With HSE, we obtain for LuInSc2Tl4Se8 (space group C2/m) (remark: doubtful: it includes the strain energy of another functional's geometry) an enthalpy of mixing ΔH_mix from the P2/m end members LuScTl2Se4 and InScTl2Se4 of 5.633 meV/atom.